Calculated properties

| Formula | Symmetry | Case | Method | Result |
|---|---|---|---|---|
| GdPt4In | F-43m | +1.5% biaxial strain in the (001) plane, other dimensions held | CHGNet 0.3.0 (machine-learned potential) | energy relative to the unstrained structure 7.929 meV/atom; average in-plane stress (tensile positive) 4.406 GPa |
| WMo | Cmme | +3% biaxial strain in the (100) plane, other dimensions held | EAM (force field) | energy relative to the unstrained structure 55.30 meV/atom; average in-plane stress (tensile positive) 17.24 GPa |
| GaAl2N3 | P3m1 | -1% biaxial strain in the (11-20) plane | PBEsol | energy relative to the unstrained structure 3.040 meV/atom; average in-plane stress (tensile positive) -4.453 GPa |
| L10 AuAg | P4/mmm | -1.5% uniaxial strain along [100] | MACE-MPA-0 (machine-learned potential) | energy relative to the unstrained structure 1.068 meV/atom; σ_uniaxial (tensile > 0) -1.333 GPa |
| Nb6CoCu | Pm-3 | +1.6% uniaxial strain along [001] | SevenNet-l3i5 (machine-learned potential) | energy relative to the unstrained structure 2.197 meV/atom; σ_uniaxial (tensile > 0) 2.613 GPa |
| NaY2Zn8In | Pmm2 | +1.6% uniaxial strain along [001], other dimensions held | CHGNet 0.3.0 (machine-learned potential) | energy relative to the unstrained structure 1.034 meV/atom; σ_uniaxial (tensile > 0) 1.032 GPa |
| Ru4PdNi3Si4 | Pm | -0.5% uniaxial strain along [010] | PET-OMat-S (machine-learned potential) | energy relative to the unstrained structure 0.219 meV/atom; σ_uniaxial (tensile > 0) -1.097 GPa |
| In3Ga5TeSe7 | Cm | +2.4% biaxial strain in the (100) plane, other dimensions held | MACE-MPA-0+D3(BJ) (machine-learned potential) | energy relative to the unstrained structure 9.420 meV/atom; average in-plane stress (tensile positive) 2.164 GPa |